Q: What does ωB97M-V//r2SCAN+rVV10 give for the reaction Hf* + 4 F* + 2 HNMe2(g) → Hf vacancy + HfF2(NMe2)2(g) + 2 HF(g) at a top Hf atom (originally bonded to already come out onto the surface, 6.3 Å from its site, and has 6 F) on fluorinated (-111) facet of m-HfO2 carrying 18.3 F per square nanometre (on a reconstructed surface, cell area 1.31 nm²) (remark: r2SCAN+rVV10 missed its lab check on which materials etch; the surface has many rebuilt forms, and lower ones may exist; the surface is metastable, as it has a lower form)?
A: The overall reaction energy per removed atom is 5.20 eV.

Task: estimate the ωB97M-V//PBE0-D3(BJ) in PySCF result for the gas-phase reaction SiH2I2 + HF → SiHFI2 + H2 (remark: not checked against measurements; the barrier from the reactants' complex may be much higher).
Answer: enthalpy of activation at 298 K (one step, relative to separated reactants) 128.3 kJ mol⁻¹

Task: estimate the rev-vdW-DF2 result for *Al(CH3)I2 → *Al(CH3)I + *I on the Al/Sc-terminated Al3Sc(111) facet (remark: this method puts whole depositions too far uphill).
Answer: surface reaction energy ΔE, each adsorbate in its own cell -0.15 eV

Q: What does PBE0-D3(BJ)//ωB97X-D3(BJ) give for gaseous SiH2(iBu) (name: dihydrido(isobutyl)silicon) (remark: this method's mean absolute error is over its lab check's limit)?
A: The electron affinity E(optimized neutral) − E(optimized anion) is 1.13 eV.